{"compound": "polar orthorhombic (Pca21) ZrO2 with Al on 6.25% of the cation sites and Ta on 6.25% of the cation sites", "system": "stress-free, one quasi-random Zr28Al2Ta2O64 cell, uniform polarization reversal with oxygen crossing the cation planes, through Pbcm", "method": "HSE06 on r2SCAN+rVV10 geometries", "calculated band gap (at the transition state) [eV]": 5.1}
{"compound": "amorphous InGaZnO_x (In/Ga/Zn molar ratio 2/1/1)", "system": "H atom (neighbours Zn at 1.69 Å (which has 4 O), In at 2.07 Å (5 O); nearest O at 2.32 and 2.45 Å) at interstitial H (charge 0; as H on metal; nearest metals Zn at 1.7 Å, In at 2.1 Å, Zn at 2.6 Å, In at 2.8 Å and In at 3.0 Å)", "method": "HSE06 on r2SCAN geometries", "remark": "a learned potential made the glass; the structure isn't a minimum in HSE06; this form is never the stable one in HSE06", "isotropic ¹H hyperfine coupling [MHz]": 676, "principal ¹H hyperfine value (smallest in size) [MHz]": 673, "principal ¹H hyperfine value (middle in size) [MHz]": 676, "principal ¹H hyperfine value (largest in size) [MHz]": 681}
{"compound": "the gas-phase reaction AlH(CH3)F → Al(CH3) + HF", "method": "RPBE//PBE0-D3(BJ)", "remark": "the same calculation in ωB97M-V missed its lab check on main-group barriers", "activation enthalpy at 298 K (one step) [kJ/mol]": 289.3}
{"compound": "amorphous Ga-Zn oxide (Ga:Zn = 2:1)", "system": "O atom (bonded to 2 Ga and 2 Zn at 1.90 to 2.12 Å), defect-free, quenched sample 1", "method": "r2SCAN", "remark": "such values missed their lab check; a learned potential made the glass", "quadrupole coupling C_Q of ¹⁷O [MHz]": -2.29, "field-gradient asymmetry η": 0.31}